Calculated properties

crystal  symmetry  theory  remark  result
Au2HgIn2Sn intermetallic  R3m  r²SCAN  -  incompressibility 67 GPa
As4Cu3MgO14  P1  r²SCAN+U  the magnetic order is undecided  magnetic moment per atom 0.05 μB/atom